Calculated properties

r²SCAN run on CaCuGe2Zn [I-4m2] finished: ΔEf = -0.42 eV/atom
PET-MAD-S 1.6 (machine-learned potential) run on AuCdAlTe3 [Cm] finished: ΔEf = -0.42 eV/atom
HSE run on Ca3O6Sc2 [I4/mmm] finished: ΔEf = -3.21 eV/atom
r²SCAN run on Al4Co3Ni5 [P3m1] finished: ΔEf = -0.43 eV/atom